Task: estimate the r2SCAN+SOC result for Sc4GeBiTe2 (P2/m).
Answer: DOS near EF (about ±0.4 eV) 0.380 states/eV per atom